First-principles data

| Formula | Symmetry | Method | Result |
|---|---|---|---|
| orthorhombic Pd₂Ni | Immm | PBEsol | crystal density 11.27 g cm⁻³; electronic DOS g(E_F) 1.64 per eV per atom |
| B2O2S | P-1 | r²SCAN+rVV10 | crystal density 2.03 g cm⁻³; energy above the convex hull of competing phases 34 meV/atom; atomization energy per atom 6.12 eV atom⁻¹ |
| monoclinic Rh₆FeCu₅O₁₃ | P2₁ | r²SCAN+U | crystal density 6.90 g cm⁻³; energy above the convex hull of competing phases 25 meV/atom |
| orthorhombic TaCu₄O₄ | C222₁ | r²SCAN | crystal density 7.24 g cm⁻³; energy above the convex hull of competing phases 62 meV/atom; atomization energy per atom 5.27 eV atom⁻¹ |